Simulation summary

Within r2SCAN+rVV10, AuLaBaTe3 (space group Pnma) is found to have a La quadrupolar coupling constant CQ (absolute value) of 21.9 MHz and a highest ν_NQR(La) of 4.51 MHz. Within r2SCAN+U, WLaRa2O6 (space group R-3m) is found to have a density of states effective mass for electrons of 2.6 m_0, an effective DOS Nc (T = 300 K) of 1.1e+20 cm^-3, an energy offset of the next same-spin conduction band of 0.00 eV, an effective mass of holes of 4.0 m_0, a hole DOS mass mdh of 6.2 m_0 and a VB effective density of states at room temperature of 3.9e+20 cm^-3. MnO5S (space group C2/c) was studied in r2SCAN+U, where its second-order elastic constant C11 equals 120 GPa, its second-order elastic constant C12 equals 71.4 GPa, its second-order elastic constant C13 equals 53.4 GPa, its second-order elastic constant C22 equals 151 GPa, its second-order elastic constant C23 equals 41.0 GPa and its second-order elastic constant C33 equals 252 GPa. Within r2SCAN, trigonal LuH3 is found to have a N(EF) of 0.013 per eV per atom. honeycomb layered Co2Na3SbO6 was studied in HSE06, where its calculated Eg equals 2.99 eV. C13H13BrN2O2 (space group P21) was studied in r2SCAN+rVV10, where its avg. Bader charge (C) equals 0.28 e, its avg. Bader charge (H) equals 0.10 e, its avg. Bader charge (O) equals -1.20 e, its avg. Bader charge (N) equals -1.22 e and its avg. Bader charge (Br) equals -0.09 e. MoTl2F6 (space group P-3m1) was studied in r2SCAN+U, where its ΘCW equals -0.82 K. KH3FPO4 (space group P21/c) was studied in r2SCAN with spin–orbit coupling, where its spin splitting ΔEVB equals 0.00 meV, its linear-in-k valence-band spin-splitting parameter equals 0.00 eV Å, its conduction-electron spin splitting equals 0.00 meV and its SOC-induced spin-splitting parameter α (conduction band) equals 0.00 eV Å.